According to DFT-r2SCAN, boron incorporated on the carbon sublattice (B$_{C}$) (site 2 of 8) in C$_{8}$Nb$_{3}$Ti$_{5}$ (R3m) (dopant: B, 12.5%) has a cell parameter a of 3.117 Å, a unit cell dimension c of 61.10 Å, an average distance from the impurity site to the 6 nearest atoms of 2.253 Å and an atomic volume change ΔΩ/Ω$_{0}$ of 1.280 %.
According to PBEsol+D3, zinc incorporated on the arsenic sublattice (Zn$_{As}$) (site 3 of 4) in AsS$_{2}$ (P2$_{1}$) (site fraction 1/8) has a net spin magnetisation per cell of 0.989 Bohr magnetons and a maximum spin magnetic moment on a single atom of 0.180 Bohr magnetons.
According to DFT-HSE06, Ge$_{2}$Si (100) (Cmc2$_{1}$) (11.8 Å slab, dangling bonds saturated with H) has a valence band maximum below the vacuum level of 4.8 eV.
According to DFT-PBEsol, the (100) surface of LaNiAgSi2 (P4/nmm) (6.3 Å film) (remark: doubtful) has a DOS within ~0.2 eV of E$_{F}$ of 0.740 states/eV per atom.
According to DFT-r2SCAN, lanthanum incorporated on the barium sublattice (La$_{Ba}$) in AsBaSb (P2$_{1}$/m) (site fraction 1/8) has a cell parameter a of 4.660 Å, a lattice parameter b of 4.329 Å, a unit cell dimension c of 9.737 Å, an average distance from the impurity site to the 10 nearest atoms of 3.412 Å and an atomic volume change ΔΩ/Ω$_{0}$ of -2.465 %.
According to BLYP, zirconium incorporated on the vanadium sublattice (Zr$_{V}$) in C$_{2}$MoTa$_{2}$V (P3m1) (site fraction 1/4) (remark: doubtful: the average over energy may be far from the value at the Fermi level itself, and can even change the other way) has a DOS within ~0.4 eV of E$_{F}$ of 0.455 states/eV per atom.
At the DFT-r2SCAN level, AlMoRh$_{2}$ (110) (P4/mmm) (6.0 Å thick film) shows a DOS within ~0.2 eV of E$_{F}$ of 0.834 states/eV per atom.
According to DFT-PBEsol, N substituting for S in SrTlSCl (R3m) (1 in 7) has a net spin magnetisation per cell of 1 Bohr magnetons.